With LDA, we obtain for trigonal Zr₅TiN₆ [P-3m1, no. 164] a density of states within about 0.4 eV of the Fermi level of 0.343 states/eV per atom.
With PBE, we obtain for rhombohedral BiFe₂AlO₆ [R3, no. 146] (-2.4% equibiaxial strain in (0001)) a volume of 11.0 Å³/atom.